First-principles data

crystal  symmetry  system  method  remark  result
PbNi2V2O8 (lead nickel vanadate)  #110  neutral Va_O, O-rich conditions  r2SCAN+U  -  formation energy 4.91 eV
K2AgF4  P21/c  -  r2SCAN  the magnetic order is undecided  magnetic moment 0.14 μB/atom
AuCN  P6mm  interstitial H  the study of a defect in HSE06 (with r2SCAN+rVV10's lattice and size correction)  -  defect's deepest level by HSE06, from the nearer band edge 0.25 eV; interstitial hydrogen's donor level below the conduction-band bottom, by HSE06 0.25 eV; formation energy of interstitial H⁺ at the valence-band top, from H2 gas, by HSE06 0.76 eV
Ni3W  #139  -  derived from r2SCAN, and from the RPA on the lowest face (on RPBE's orbitals, with r2SCAN's relaxation)  -  ratio of shear modulus times atomic spacing to surface energy by the RPA 8.8
Cu2Pt3Sm  #191  -  r2SCAN  4f levels left out  theoretical band gap 0.00 eV
GaNd2Te  #63  (010)-oriented surface  r2SCAN  -  work function 3.59 eV
GaY3C  #221  -  r2SCAN+rVV10  -  bulk modulus 86 GPa
Sc3MgIn  Cmcm  -  r2SCAN+rVV10  -  bulk modulus 64 GPa
TiZr3O8  #1  -  HSE06  -  theoretical least direct gap 4.96 eV
Bi2Se  #164  -  r2SCAN+rVV10  -  formation energy -0.24 eV/atom
Pt3Nb2  #71  (110)-oriented surface  RPBE  -  adsorption energy of H by RPBE -0.58 eV; adsorption energy of S by RPBE -2.353 eV; adsorption energy of H less that of S by RPBE 1.77 eV
TiScO  #129  (110)-oriented surface  r2SCAN  -  surface energy 1.38 J/m2
SnPdTm  #62  -  r2SCAN  -  volume 21.3 Å³/atom
GaBe2CuTe4  #82  -  r2SCAN+rVV10  -  volume 24.5 Å³/atom
Sc3CuAl3Ge2  P-62m  -  r2SCAN  -  shear modulus 67 GPa; Young's modulus 165 GPa
SrNiSn4  Cmcm  -  r2SCAN+rVV10  -  elongation of the equilibrium shape 1.12; flatness of the equilibrium shape 1.075; share of the equilibrium shape on its main form of face 23 %; mean surface energy of the equilibrium shape 0.64 J/m²; formation energy of a 5 nm particle -0.226 eV per atom; sphericity of the equilibrium shape 0.95
Ta2Ge  Pnma  (210) surface  r2SCAN  -  work function 4.47 eV
Ti8C4O3  C2/m  -  r2SCAN  -  density 5.04 g/cm³; energy above competing phases 39 meV/atom; cohesive energy 6.80 eV/atom; states at Fermi level 0.42 per eV per atom
SnNiNdH  #62  -  r2SCAN+rVV10  4f moments left out; the magnetic order is undecided  magnetic moment 0.04 μB/atom
MoAl2O6  #136  -  r2SCAN+U (on a learned potential's structures, which DFT didn't relax again where its forces were small, with any size correction from that potential's own relaxations)  -  migration barrier for O by vacancies along the easiest path 1.33 eV
AuNb2  #139  -  r2SCAN  -  volume 17.9 Å³/atom
La5Ge4  #62  (010)-oriented surface  r2SCAN  -  work function 3.94 eV
V3B2  #127  H_i  r2SCAN  -  binding energy of one added H atom 0.10 eV; volume that one added H atom takes up 2.2 Å³; change of the cell's net moment with one H atom added 0.00 μB
Pt5CoFe2  #123  -  r2SCAN  -  shear modulus 98 GPa; Young's modulus 259 GPa
Mn2BiO6  #162  neutral V_O  r2SCAN  -  change of the net moment by a vacancy 0.00 μB
ZnPd9Sb2  #123  -  PBEsol  -  formation energy -0.41 eV/atom
Ag5Zn8  I-43m  (310) surface  r2SCAN  -  surface energy 1.11 J/m2
HfSi29N40  #6  -  HSE06  -  theoretical band gap 5.08 eV
hexagonal Al4SiC4  -  Cd_i  the study of a defect (r2SCAN, against HSE06's band edges)  -  defect's formation energy in mid-gap, under the growth that favours it 4.77 eV; interstitial's formation energy in mid-gap, from its element 4.77 eV
Al2Zn3Te6  #5  -  HSE06  -  magnetic moment 0.00 μB/atom
VMgO3  #63  -  HSE06  -  theoretical band gap 4.03 eV
HfSe3  P21/m  (10-3) surface  r2SCAN+D4  -  surface energy 0.24 J/m2